{"formula": "bare Cu(111) versus amorphous SiO2 with 4.1 OH per nm²", "case": "initial uptake of WCl5 with no inhibitor, precursor at 10 Pa", "xc": "transition-state theory on optB88-vdW//r2SCAN+rVV10 (no better than guessing on published processes)", "remark": "r2SCAN+rVV10 missed its lab check on sticking probabilities; first steps on ideal surfaces, not a film's selectivity; one patch of a glass that a learned potential made; the limits are for a further step that takes 1 s or no time; the slab has a lower form; this approach missed its lab check on selectivity; uptake on Cu(111) may be too high", "lower bound on the base-10 logarithm of the uptake rate on Cu(111) relative to SiO2 at 400 °C": -1.4, "lower bound on the base-10 logarithm of the uptake rate on Cu(111) relative to SiO2 at 550 °C": -3.6, "upper limit of the log10 uptake-rate ratio Cu(111)/SiO2 at 400 °C": 0.7, "upper limit of the log10 uptake-rate ratio Cu(111)/SiO2 at 550 °C": 1.2}
{"formula": "the gas-phase ligand exchange WOF4 + Si2H6 → WH(O)F3 + SiH3SiH2F", "xc": "ωB97M-V//ωB97X-D3(BJ) (ωB97X-V for some structures)", "remark": "not checked against measurements", "activation enthalpy at 298 K relative to the separated reactants on the singlet surface [kJ/mol]": 76.3}
{"formula": "a free-standing (001) film of 10 cation layers cut from α-PbO2-type (Pbcn) GeO2", "case": "indexed on a 4.3 × 5.3 × 4.8 Å cell, bare", "xc": "r2SCAN+rVV10", "remark": "not checked against measurements", "effective CN in cation plane 1, numbered from the surface inward and averaged over both faces": 4.0, "effective CN in cation plane 2, numbered from the surface inward and averaged over both faces": 6.0, "effective CN in cation plane 3, numbered from the surface inward and averaged over both faces": 6.0, "effective CN in cation plane 4, numbered from the surface inward and averaged over both faces": 6.0, "effective CN in cation plane 5, numbered from the surface inward and averaged over both faces": 6.0}
{"formula": "amorphous SiO2 with 4.1 OH per nm²", "case": "reaction [C4H9O3P]H* + RuO4 → [C4H9O3P]ORuO2(OH)* at a full inhibitor layer of butylphosphonic acid (bound by BuPO3H2 + OH* → PC4H10O3* + H2O; 3.4 per nm²), less one molecule per cell,, 1.45 nm² cell", "xc": "optB88-vdW//r2SCAN+rVV10", "remark": "not checked against measurements; one patch of a glass that a learned potential made; the slab has a lower form", "E_TS relative to the separated reactants [eV]": 0.38, "activation barrier relative to the adsorbed state [eV]": 1.16, "reaction energy to the adsorbed products, relative to the separated reactants [eV]": -1.27}
{"formula": "an isolated pair of neutral Nb and Ru atoms", "case": "lowest electronic state found, classical scattering by the repulsive part of the potential, by centre-of-mass energy", "xc": "scalar-relativistic LDA", "remark": "not checked against measurements", "diffusion cross section at 100 eV [Å²]": 4.29, "diffusion cross section at 300 eV [Å²]": 2.94, "diffusion cross section at 1000 eV [Å²]": 1.74, "diffusion cross section at 3000 eV [Å²]": 0.926}
{"formula": "low-density a-InGaZnO4 model with ρ = 5.53 g·cm⁻³", "case": "O atom (bonded to 1 In and 2 Ga at 1.80 to 2.17 Å), defect-free, quenched sample 3", "xc": "HSE06 on r2SCAN geometries", "remark": "such values missed their lab check; a learned potential made the glass", "¹⁷O C_Q [MHz]": 4.62}
{"formula": "dissociative electron capture by gaseous C2F5I to form atomic fluorine and CF2ICF2⁻ (a loose cluster of fragments)", "case": "parent molecule: pentafluoroiodoethane", "xc": "CCSD(T)//ωB97X-D3(BJ)", "remark": "not checked against measurements", "0 K thermochemical limit for the reaction [eV]": 2.11}
{"formula": "O-MoO2Cl*-bearing amorphous TiO2 surface with 4.1 OH per nm², made by O-H* + MoO2Cl2 → O-MoO2Cl* + HCl", "case": "H2 adsorbed, 1.46 nm² cell, gas at 10 Pa", "xc": "transition-state theory on ωB97M-V//r2SCAN+rVV10", "remark": "not checked against measurements; one patch of a glass that a learned potential made; the precursor's own reaction is doubtful", "common logarithm of the fraction of sites occupied by the intact molecule at equilibrium at 250 °C, disregarding reactions": -7.1}
{"formula": "gas-phase dipolar dissociation e⁻ + Rh(CO)(N2) → Rh(N2)⁻ + CO⁺ + e⁻", "xc": "r2SCAN-D4//ωB97X-D3(BJ)", "remark": "not checked against measurements", "0 K thermochemical limit for the reaction [eV]": 15.01}
{"formula": "cubic metallic silver", "sg": "Fm-3m, #225", "case": "off-center substitutional O at the Ag site", "xc": "RPBE + defect scattering theory", "residual resistivity per atomic percent in the dilute limit [μΩ cm per at.%]": 7.26}
{"formula": "Lu-doped wurtzite GaN with Lu on 16.7% of cation sites", "case": "(0001) film at +2% biaxial strain, one quasi-random Ga40Lu8N48 cell", "xc": "r2SCAN", "remark": "not checked against measurements", "a lattice parameter [Å]": 3.338, "unit-cell edge c [Å]": 5.162}
{"formula": "reaction CpH* → (Cp)* + H* on Si-terminated tetragonal MoSi2(112)", "xc": "rev-vdW-DF2", "r(C···H) of the scissile bond in the transition structure [Å]": 1.63, "magnitude of the imaginary frequency at the transition state in the rigid-slab approximation [cm^-1]": 607, "q_ads(TS), net Bader charge [e]": -1.10, "zero-point energy correction to the forward activation energy [eV]": -0.18}
{"formula": "methylated silica glass (SiCOH) with three Si atoms for every two methyl groups (simulation cell Si27C18O45H54)", "case": "reaction Si-O + H2O → Si-OH + H-O of one molecule with one Si-O bond, at one 1.63 Å bond picked for a low transition state, with the attacked Si bonded to 4 O, and the leaving O to 2 Si at an angle of 126° to the bond", "xc": "PBE0-D3(BJ) on r2SCAN+rVV10 geometries", "remark": "the glass is a bond-switching model", "calculated HOMO–LUMO gap at Γ of the initial molecule-free cell [eV]": 7.88, "calculated supercell band gap at Γ with the unreacted molecule nearby [eV]": 7.76, "calculated HOMO–LUMO gap of the transition-state cell at Γ [eV]": 7.93, "calculated product-state energy gap of the cell at the Gamma point [eV]": 7.86}
{"formula": "cubic cobalt monosilicide", "sg": "P2_13, #198", "case": "Fe at the Co position", "xc": "PBEsol + defect scattering theory", "remark": "not checked against measurements; only the initial slope, as a whole at.% may add far less; it's magnetic in only some functionals", "residual resistivity per atomic percent in the dilute limit [μΩ cm per at.%]": 514}
{"formula": "ligand-exchange reaction Co(acac)2(g) + AlH3(g) → CoH(acac)(g) + AlH2(acac)(g)", "case": "acac: acetylacetonate", "xc": "ωB97M-V//ωB97X-D3(BJ)", "remark": "not checked against measurements", "ΔH_rxn at 298 K [kJ/mol]": -69.1, "ΔG of reaction at 100 °C and 1 bar [kJ/mol]": -82.7, "ΔG of reaction at 200 °C and 1 bar [kJ/mol]": -87.2, "ΔG of reaction at 300 °C and 1 bar [kJ/mol]": -91.8, "ΔG of reaction at 400 °C and 1 bar [kJ/mol]": -96.6}
{"formula": "the reaction Co(cyclo[C(CHCH3)CHCHCHCH])(EtCp)* → Co(EtCp)* + cyclo[C(CHCH3)CHCHCHCH]* on Si-terminated CoSi2(111)", "xc": "harmonic transition-state theory on RPBE//rev-vdW-DF2", "remark": "the saddle is mainly another motion than the bond's breaking", "log10 of the forward rate coefficient in s⁻¹ at 200 °C": -7.1, "log10 of the forward rate coefficient in s⁻¹ at 300 °C": -3.5, "log10 of the forward rate coefficient in s⁻¹ at 400 °C": -1.0, "base-10 logarithm of the per-site reverse rate constant in s⁻¹ at 300 °C and unit coverages": -11.3}
{"formula": "amorphous multicomponent oxide with In, Ga and Zn cations in a mole ratio of 3:1:2", "case": "O atom (neighbours Zn at 2.04 Å (which has 5 O), In at 2.06 Å (4 O), In at 2.09 Å (6 O); 2.65 Å from the defect) at an O vacancy (charge +1; the missing O was bonded to 1 In, 1 Ga and 2 Zn; nearest metals Ga at 1.8 Å, In at 2.0 Å, Zn at 2.6 Å, Zn at 2.8 Å and Zn at 2.9 Å)", "xc": "LAK on r2SCAN geometries", "remark": "not checked against measurements; a learned potential made the glass; the structure isn't a minimum in HSE06; this form is never the stable one in HSE06", "¹⁷O a_iso [MHz]": -69.0, "¹⁷O hyperfine tensor eigenvalue closest to zero [MHz]": -49.0, "principal value of A(¹⁷O) with the second-largest magnitude [MHz]": -51.0, "¹⁷O hyperfine principal value (largest in magnitude) [MHz]": -107}
{"formula": "rearranged form of fluorinated β-Ga2O3(010), with terminal F and bridging F", "case": "recoil ejection of F from the surface, kick along the outward normal to the F atom, which has 1 F-Ga bond to the surface and is outermost, 1.37 nm² cell at 0 K, one trajectory after a recoil of 5.731 eV", "xc": "r2SCAN molecular dynamics", "restoring force on F at 7.49 fs [eV/Å]": 4.27, "restoring force on F at 17.21 fs [eV/Å]": 3.07, "restoring force on F at 31 fs [eV/Å]": 1.29, "restoring force on F at 48.72 fs [eV/Å]": 0.54, "restoring force on F at 69.72 fs [eV/Å]": 0.25}
{"formula": "CH2C adsorbed on Mo(111)", "xc": "r2SCAN+rVV10//rev-vdW-DF2", "remark": "the same calculation in rev-vdW-DF2 missed its lab check", "reaction energy of formation from gaseous CH4 and gaseous H2 [eV]": 1.56}
{"formula": "non-crystalline HfO2 with 6.7 surface OH groups per square nanometer", "case": "reaction O-H* + HfCp(NMe2)3 → O-Hf(C5H5)(NMe2)2* + HNMe2 (HfCp(NMe2)3 = (cyclopentadienyl)tris(dimethylamido)hafnium) at a full inhibitor layer of hexafluoroacetylacetone (enol) (bound by Hhfac + OH* → C5HO2F6* + H2O; 2.5 per nm²), 1.19 nm² cell", "xc": "r2SCAN+rVV10", "remark": "not checked against measurements; from a constrained structure, not a true saddle; one patch of a glass that a learned potential made", "E_TS relative to the separated reactants [eV]": 3.71, "activation barrier relative to the adsorbed state [eV]": 4.46, "ΔE_TS, inhibited minus uninhibited surface, each at its best site [eV]": 5.44}
{"formula": "dissociation of cyclo[CCCHCHCHCH]* into cyclo[CCCCHCHCH]* and H* on the Si-terminated (112) surface of tetragonal WSi2", "xc": "RPBE//rev-vdW-DF2", "remark": "not checked against measurements", "energy of reaction with all species adsorbed separately [eV]": -0.12}
{"formula": "dissociation of SiHClBr2 into SiClBr2 and H in the gas phase", "xc": "PBE0-D3(BJ)//ωB97X-D3(BJ)", "remark": "not checked against measurements", "BDE(0 K) [eV]": 3.57}
{"formula": "oxygen vacancy near the Si4O5N2/Si(001) interface", "case": "1.9 Å into the amorphous Si4O5N2 from interface 1, total charge +1, reaction: Si-H-Si → Si-Si + H on a nearby anion", "xc": "r2SCAN", "remark": "one path at one site in one model; only H's modes are counted; not checked against measurements", "ΔE_ZPE‡ (forward, H) [eV]": -0.059, "ZPE correction to E_a,fwd with D in place of H [eV]": -0.041, "ZPE correction to the reverse activation energy (H) [eV]": -0.161, "zero-point energy correction to the reverse barrier for deuterium [eV]": -0.114, "reaction-energy shift from zero-point motion for ¹H [eV]": 0.103, "zero-point energy contribution to ΔE of reaction, with deuterium [eV]": 0.073}
{"formula": "monoclinic zirconium(IV) oxide", "sg": "P2_1/c, #14", "case": "C at the O position neighboring an O vacancy, charge +1, spin 1/2, on the O site with 4 Zr at a mean 2.21 Å and the O site with 3 Zr at a mean 2.09 Å, about C1 symmetry, nucleus: Zr with 6 O at 2.07 to 2.24 Å and 1 C at 2.38 Å, 2.38 Å from the atom with the most spin", "xc": "r2SCAN on HSE06 geometries", "remark": "this charge is never the stable one", "C_Q(⁹¹Zr) [MHz]": -22.8, "spin density integrated over the atom's Voronoi cell [electrons]": 0.047}
{"formula": "hexagonal zinc monoxide", "sg": "P6_3mc, #186", "case": "wurtzite structure, in shear on (11-20) along [0001], other stresses relaxed", "xc": "r2SCAN", "remark": "past the first instability in r2SCAN", "minimum eigenvalue of the acoustic tensor at 28% shear strain [GPa]": -1.7}
{"formula": "the Al-rich antiphase boundary on (1 1 1) with displacement vector 1/2[1 -1 1] in CsCl-type NiAl", "xc": "LAK + Landauer transport", "remark": "the same calculation in r2SCAN missed its lab check on pure metals' clean boundaries", "ASR (area-specific resistance) [fΩ m²]": 0.288, "1 − T̄ (T̄ = mean electron transmission probability) [%]": 23.7, "ballistic Landauer conductance per unit area [×10¹⁵ S/m²]": 0.8226}
{"formula": "polar orthorhombic (Pca21) Hf0.5Zr0.5O2 with Ti on 6.25% of the cation sites", "case": "(001) film at -3% biaxial strain, one quasi-random Hf15Zr15Ti2O64 cell, uniform polarization reversal with the polar and spacer layers swapping roles", "xc": "r2SCAN+rVV10", "cell volume per cation at the saddle point [Å3]": 31.86, "calculated energy band gap (at the transition state) [eV]": 3.4}
{"formula": "clean (0001) facet of α-phase Al2O3", "case": "ordered monolayer of the thiol C6H5F9S (R-SH → RS* + H*, R = 1H,1H,2H,2H-perfluorohexyl, H* on a surface anion), 2.56 molecules per nm², 1 per cell", "xc": "rev-vdW-DF2", "no. of gauche bonds in tails [per cell]": 1, "mean count of surface attachment bonds [per molecule]": 2, "adsorbate–surface F–Al bond length [Å]": 2.04, "adsorbate–surface S–Al bond length [Å]": 2.23}
{"formula": "c-[CH2CH2CH2CH2CHCH] adsorbed on RuAl(100) with Al termination", "xc": "detailed balance with unit sticking on rev-vdW-DF2", "remark": "this method missed its lab check on binding energies", "log10 of the desorption rate constant in s⁻¹ at 200 °C": 8.6, "log10 of the desorption rate constant in s⁻¹ at 300 °C": 10.1, "log10 of the desorption rate constant in s⁻¹ at 400 °C": 11.2}
{"formula": "amorphous multicomponent oxide with In, Ga and Zn cations in a mole ratio of 5:1:3", "case": "O atom (bonded to 1 In, 1 Ga and 2 Zn at 1.99 to 2.10 Å), defect-free, quenched sample 3", "xc": "r2SCAN", "remark": "such values missed their lab check; a learned potential made the glass; the sign means little, as η is near 1", "¹⁷O C_Q [MHz]": 2.19, "asymmetry parameter η of the electric field gradient tensor": 0.95}
{"formula": "otherwise H-covered Si(001)-2×1", "case": "reaction SiHCl* → Si* + HCl(g) (elimination from an adsorbed fragment; the group's Cl leaves with one of its own H atoms) bridging neighbouring atoms of two dimers in one row (Si and Si), 2.36 nm² cell", "xc": "transition-state theory on ωB97M-V//r2SCAN+rVV10", "remark": "not checked against measurements; the reference surface relaxed to a lower form", "base-10 logarithm of the barrier-crossing rate constant in s⁻¹ at 400 °C": -7.5, "base-10 logarithm of the barrier-crossing rate constant in s⁻¹ at 600 °C": -2.6, "base-10 logarithm of the barrier-crossing rate constant in s⁻¹ at 800 °C": 0.5, "base-10 logarithm of the barrier-crossing rate constant in s⁻¹ at 1000 °C": 2.6}
{"formula": "clean bixbyite Y2O3(111) surface", "case": "O atom (in C2H3O2; bonded to C, and to 2 Y of the surface) of reacted acetic acid (split into C2H3O2 (on Y) and H (on O)), coverage 0.52 per nm²", "xc": "r2SCAN+rVV10", "remark": "other products may be lower", "r(O-C) [Å]": 1.29, "minimum O–Y bond distance to the substrate [Å]": 2.50, "O-Y bond length to surface (max) [Å]": 2.55, "height relative to the topmost heavy atom of the surface before adsorption [Å]": 0.6}